{"compound": "monoclinic Sn₅Te₆", "space_group": "C2/m, #12", "method": "PBEsol", "bulk modulus [GPa]": 35}
{"compound": "orthorhombic Pd₈InGa₂", "space_group": "Immm, #71", "method": "PBEsol", "bulk modulus [GPa]": 168}
{"compound": "tetragonal ZrMoO₄", "space_group": "I4₁/amd, #141", "method": "MACE-MPA-0 (machine-learned potential)", "bulk modulus [GPa]": 256}
{"compound": "Pd2MgAl", "space_group": "P4/mmm", "method": "PET-OMAD-S (machine-learned potential)", "bulk modulus [GPa]": 128}
{"compound": "HfTi3Rh4Si4", "space_group": "Pm", "method": "PBEsol", "bulk modulus [GPa]": 203}
{"compound": "monoclinic Sr₄Ga₂SiGeN₂", "space_group": "Pm, #6", "method": "r2SCAN", "bulk modulus [GPa]": 54}
{"compound": "orthorhombic Ba₂AuCu", "space_group": "Amm2, #38", "method": "PET-OMat-S (machine-learned potential)", "bulk modulus [GPa]": 23}
{"compound": "PbCdSn2S4", "space_group": "Pm", "method": "rVV10", "bulk modulus [GPa]": 36}
{"compound": "cubic MnCu₃Te₄", "space_group": "P4̄3m, #215", "method": "MACE-MPA-0 (machine-learned potential)", "bulk modulus [GPa]": 23}
{"compound": "orthorhombic Ni₂SnSb", "space_group": "Pmmn, #59", "method": "PBEsol", "bulk modulus [GPa]": 132}
{"compound": "cubic Sr₂NiSbO₆", "space_group": "Fm3̄m, #225", "method": "PBEsol", "bulk modulus [GPa]": 163}
{"compound": "tetragonal MnAlSi", "space_group": "I4mm, #107", "method": "PBEsol", "bulk modulus [GPa]": 182}
{"compound": "tetragonal Y₂ZnAl", "space_group": "P4/mmm, #123", "method": "PBEsol", "bulk modulus [GPa]": 68}
{"compound": "orthorhombic MnWFeB₂", "space_group": "Cmmm, #65", "method": "SevenNet-l3i5 (machine-learned potential)", "bulk modulus [GPa]": 282}
{"compound": "monoclinic La₂Pd₄Pt₂Ga", "space_group": "C2/m, #12", "method": "MACE-MPA-0 (machine-learned potential)", "bulk modulus [GPa]": 110}
{"compound": "Sr2CrNbO6", "space_group": "Fm-3m", "method": "MACE-MPA-0 (machine-learned potential)", "remark": "not the ground state", "bulk modulus [GPa]": 161}
{"compound": "tetragonal NaAgGa₂Se₄", "space_group": "I4̄, #82", "method": "PBEsol", "bulk modulus [GPa]": 46}
{"compound": "monoclinic Ta₄Nb₂V", "space_group": "P2₁/m, #11", "method": "PET-OMat-S (machine-learned potential)", "bulk modulus [GPa]": 177}
{"compound": "monoclinic Ba₆NO₃F₂", "space_group": "C2/m, #12", "method": "SevenNet-0 (machine-learned potential)", "bulk modulus [GPa]": 51}
{"compound": "tetragonal Cu₂Ag₄ZnO₈", "space_group": "I4/mmm, #139", "method": "MACE-MPA-0 (machine-learned potential)", "bulk modulus [GPa]": 98}
{"compound": "trigonal CsPbTlCl₆", "space_group": "P312, #149", "method": "PET-OMAD-S (machine-learned potential)", "bulk modulus [GPa]": 11}
{"compound": "tetragonal RuIrO₄", "space_group": "I4₁md, #109", "method": "PBEsol", "bulk modulus [GPa]": 293}
{"compound": "tetragonal La₂CuZn₄Al₃", "space_group": "P4̄m2, #115", "method": "PBEsol", "bulk modulus [GPa]": 81}
{"compound": "orthorhombic Hf₂TiSiGe", "space_group": "Pmc2₁, #26", "method": "r2SCAN", "bulk modulus [GPa]": 150}
{"compound": "rhombohedral CsBiSTe", "space_group": "R3m, #160", "method": "MACE-MPA-0 (machine-learned potential)", "bulk modulus [GPa]": 29}
{"compound": "BeZnSiGeAs4", "space_group": "C2", "method": "PET-MAD-S 1.6 (machine-learned potential)", "bulk modulus [GPa]": 70}
{"compound": "orthorhombic Ba₂SrCaP₂O", "space_group": "Immm, #71", "method": "r2SCAN", "bulk modulus [GPa]": 52}
{"compound": "orthorhombic ZrAgAl", "space_group": "Cmcm, #63", "method": "PET-OMAD-S (machine-learned potential)", "bulk modulus [GPa]": 108}
{"compound": "monoclinic Ba₃SrPt₄In₈", "space_group": "Cm, #8", "method": "SevenNet-l3i5 (machine-learned potential)", "bulk modulus [GPa]": 35}
{"compound": "LaCr2P2", "space_group": "I4/mmm", "method": "PET-OMat-S (machine-learned potential)", "bulk modulus [GPa]": 81}
{"compound": "orthorhombic Mg₂Co₄AsP₃", "space_group": "Amm2, #38", "method": "r2SCAN", "bulk modulus [GPa]": 154}
{"compound": "Pd3Au3Cu2", "space_group": "Immm", "method": "EAM (force field)", "bulk modulus [GPa]": 158}